Calculated properties

α-quartz SiO2 (space group P3221), C on Si's site next to Ga on Si's site, charge -1, atom: C with 4 O at 1.33 to 1.43 Å, part of the defect by PBEsol ΔSCF on r2SCAN geometries (remark: such values missed their lab check) => core-level C 1s binding-energy shift (relative to C on Si's site at charge 0) -1.52 eV
Mo(110)-(2×1) with 0.5 ML of O in threefold hollow sites, C atom (in C3H9Si; bonded to 3 H and Si; one of 3 alike) of reacted SiMe3Cl (split into C3H9Si (on O) and Cl (on Mo)), 0.89 nm⁻² coverage by PBEsol ΔSCF on r2SCAN+rVV10 geometries (remark: not checked against measurements; other products may be lower) => core-level C 1s binding-energy shift (relative to C bonded to 3 H and Si in gaseous SiMe3Cl, after adding the adsorbate-free surface's work function) -1.01 eV
(2×1)-reconstructed Si(100) surface with one Si–OH and one Si–H per dimer, all Si–OH on the same side of the row, C atom (in C5H8O2; bonded to O and 2 C, and to Si of the surface) of reacted acetylacetone (enol) (inserted into a surface Si-Si bond), 0.85 nm⁻² coverage by r2SCAN ΔSCF on r2SCAN+rVV10 geometries (remark: not checked against measurements; other products may be lower) => core-level C 1s binding-energy shift (relative to C bonded to O and 2 C in gaseous Hacac, 1.25, 1.43 and 1.50 Å from its heavy neighbours) -2.27 eV, initial-state part of the C 1s shift (relative to C bonded to O and 2 C in gaseous Hacac, 1.25, 1.43 and 1.50 Å from its heavy neighbours) -0.10 eV, final-state (screening) part of the C 1s shift (relative to C bonded to O and 2 C in gaseous Hacac, 1.25, 1.43 and 1.50 Å from its heavy neighbours) -2.17 eV
Ru(0001)-(2×2) with 0.25 ML of O in hcp sites, C atom (in C3H7ClSi; bonded to 2 H, C and Si) of reacted Si(nPr)Cl3 (split into C3H7ClSi (on O and Ru) and 2 × Cl (on Ru)), 0.99 nm⁻² coverage by r2SCAN ΔSCF on r2SCAN+rVV10 geometries (remark: not checked against measurements; other products may be lower) => core-level C 1s binding-energy shift (relative to C bonded to 2 H, C and Si in gaseous Si(nPr)Cl3, after adding the adsorbate-free surface's work function) -1.76 eV, initial-state part of the C 1s shift (relative to C bonded to 2 H, C and Si in gaseous Si(nPr)Cl3, after adding the adsorbate-free surface's work function) 0.09 eV, final-state (screening) part of the C 1s shift (relative to C bonded to 2 H, C and Si in gaseous Si(nPr)Cl3, after adding the adsorbate-free surface's work function) -1.85 eV
amorphous Al2O3 surface with OH at an areal density of 7.2 nm⁻², C atom (bonded to 3 H and Si; C-Si 1.88 Å) of intact adsorbed SiMe2(NMe2)2, 0.90 nm⁻² coverage by PBEsol ΔSCF on r2SCAN+rVV10 geometries (remark: not checked against measurements; one small patch, and a learned potential made the glass; the surface is metastable, as it has a lower form) => core-level C 1s binding-energy shift (relative to C bonded to 3 H and Si in gaseous SiMe2(NMe2)2) 0.58 eV
aminated m-HfO2(001) with 3.8 bridging NH2/nm² and 3.8 bridging OH/nm², C atom (in C5H7O2; bonded to H and 2 C) of reacted acetylacetone (enol) (split into C5H7O2 (on Hf) and H (on N)), 0.95 nm⁻² coverage by r2SCAN ΔSCF on r2SCAN+rVV10 geometries (remark: not checked against measurements; the surface is metastable, as it has a lower form; other products may be lower) => core-level C 1s binding-energy shift (relative to C bonded to H and 2 C in gaseous Hacac) -0.81 eV, initial-state part of the C 1s shift (relative to C bonded to H and 2 C in gaseous Hacac) 0.57 eV, final-state (screening) part of the C 1s shift (relative to C bonded to H and 2 C in gaseous Hacac) -1.38 eV
O-terminated TiN(111) (1 ML of O on the sites of the next N layer, with H on one third of the O atoms), C atom (bonded to 3 H and Al; one of 2 alike) of intact adsorbed AlMe2Cl, 1.08 nm⁻² coverage by PBEsol ΔSCF on r2SCAN+rVV10 geometries (remark: not checked against measurements; an idealized termination; the hole is probably overscreened in this small cell) => core-level C 1s binding-energy shift (relative to C bonded to 3 H and Al in gaseous AlMe2Cl, after adding the adsorbate-free surface's work function) -2.63 eV